[DFT (LDA)] Zr6AgIn (Pm-3), neutral Ag vacancy, 32-atom cell: mean density of states in a window of roughly ±0.4 eV centred on E_F = 1.079 states/eV per atom
[DFT-PBEsol] GdAlO3 perovskite, Ni substitutional on Al, 1 in 8: lattice parameter a = 5.351 Å, cell length b = 7.412 Å, lattice parameter c = 5.227 Å, average distance from the dopant site to its 6 nearest neighbors = 1.944 Å, lattice volume change on a per-atom basis = 0.556 %
[DFT-HSE06] SrZrCu10 (Pmmm): mean density of states in a window of roughly ±0.4 eV centred on E_F = 0.408 states/eV per atom
[DFT-PBEsol] PbSnSSe(11-20) slab (R3m), 6.3 Å film (remark: doubtful: the cells may differ in a second way, such as a distortion that only some of them made, so their differences needn't come from the stated change): CBM depth below vacuum = 4.00 eV
[rVV10] MnS2 (Pm), neutral Cu interstitial, 24-atom cell (remark: doubtful: the cells may differ in a second way, such as a distortion that only some of them made, so their differences needn't come from the stated change): largest displacement magnitude among host-lattice atoms = 0.466 Å
[DFT-r2SCAN] inverse perovskite Sc3InN: mean density of states in a window of roughly ±0.4 eV centred on E_F = 0.460 states/eV per atom
[DFT-r2SCAN] La2Cu6P3(10-10) slab (P-62m), 12.4 Å film: work function = 2.68 eV
[HSE12] Cs2TlAs(0 1 0) slab (Amm2), 5.6 Å film: calculated E_g^dir = 1.014 eV